Calculated properties

PBEsol predicts that Sn₂Ti₃Zr₃ (space group P6̄m2) has a V/N of 19.5 Å3/atom.
HSE06 gives Al₄PtCo₂ (space group Imm2) a V/N of 13.2 Å3/atom.
SevenNet-l3i5 (machine-learned potential) gives Ba2ZrSnO6 (space group P4/mmm) a V/N of 15.0 Å3/atom.
r2SCAN predicts that ZnTa (space group P4/nmm) has a V/N of 16.6 Å3/atom.